Simulation summary

Hf3Ti2Si3B (P63/mcm) by r2SCAN meta-GGA (remark: the magnetic order is undecided) → highest magnetic moment on any atom 0.18 μB, magnetization 0.00 T, spin polarization ratio at the Fermi energy (absolute value) 0.00 %, energetic preference for ferromagnetism over the lowest-lying alternative ordering -2 meV per magnetic atom
Pa2U2C3 (C2/m) by r2SCAN meta-GGA → theoretical band gap 0.00 eV
Ge4Se3S (R3m) by r2SCAN+rVV10 → D_calc 5.18 g/cc, E_hull (compound itself excluded from the hull) 68 meV per atom, cohesive energy per atom 3.62 eV per atom
Mg2GeTe4 (I-42m) by r2SCAN with the gap of HSE06, with independent particles → k (film, λ = 248 nm) 1.69, film RI at 248 nm 3.08
BONH2 (P1) by r2SCAN meta-GGA → theoretical band gap 4.33 eV
FePdSi (P-62m) by r2SCAN meta-GGA → magnetic moment per atom 0.00 μ_B/atom
BeIrSbS2 (Pca21) by r2SCAN+rVV10 → enthalpy of formation -0.77 eV per atom
YOsBeB (Pna21), (110) surface by r2SCAN meta-GGA → workfunction 2.62 eV